Calculated properties

Q: What does rev-vdW-DF2//r2SCAN+rVV10 give for the reaction AsH2* + H* → AsH* + H2(g) (elimination from an adsorbed fragment; the group's H leaves with the other site's H) at two neighbouring rebonded atoms at a step's foot (Si-AsH2 and Si-H) on otherwise H-terminated Si(001)-(2×1) with rebonded SB steps (surface cell area 4.73 nm²) (remark: not checked against measurements; a spin crossing wasn't calculated)?
A: The forward activation energy is 1.98 eV.

Task: estimate the r2SCAN+rVV10 result for the reaction O-SiMe2(NMe2)* + H2O → O-SiMe2(OH)* + HNMe2 (co-reactant's ligand exchange; following O-H* + SiMe2(NMe2)2 → O-SiMe2(NMe2)* + HNMe2; the grafted Si is bonded to one O of the surface) on a-SiO2 with 4.1 OH/nm² (surface cell area 1.45 nm²) (remark: this method missed its lab check on barriers; a higher saddle may lie on the way; one patch of a glass that a learned potential made; the saddle covers only a later part of the step).
Answer: surface reaction barrier from the adsorbed reactant, E_act 0.66 eV, transition state energy with respect to the isolated reactants 0.08 eV, reverse reaction barrier relative to the adsorbed product state 0.87 eV and overall energy barrier including desorption (largest rise from any state to a later one) 0.66 eV

Task: estimate the HSE06-D3(BJ)//r2SCAN+rVV10 result for the reaction SiH2Cl* → SiH2* + Cl* (decomposition of an adsorbed fragment; the group's Cl moves to a surface Si atom that is three or more bonds from its site, and its Si atom bonds to a surface Si atom that is two bonds from its site) at the two atoms of one dimer (Ge-SiH2Cl and Ge-Cl) on otherwise adsorbate-free Si(001)-(2×1) (surface cell area 2.36 nm²) (remark: r2SCAN+rVV10 missed its lab check on barriers; a state with two lone dangling bonds may have a lower, spin-polarized form).
Answer: forward activation energy 0.63 eV and backward reaction barrier 1.22 eV

Q: What does HSE06-D3(BJ)//r2SCAN+rVV10 give for the etch step (*N)2(*NH)Si(CH3) + HF(g) → (*N)2SiF(CH3)···*NH2 (HF adding across the Si-N back bond (to *NH)) on β-Si3N4(0001) with 6.0 NH2 and 6.0 NH per nm² (1.50 nm² cell) (remark: r2SCAN+rVV10 missed its lab check on barriers; a higher saddle may lie on the way)?
A: The E(TS) − E(adsorbed reactants) is 1.53 eV, the barrier height relative to the separated reactants is 0.81 eV and the ΔE‡_rev is 0.18 eV.